Simulation summary

Calculations on WPd2 (space group Immm) with r2SCAN-L yield a N(E) within ~0.4 eV of EF of 0.559 states/eV per atom.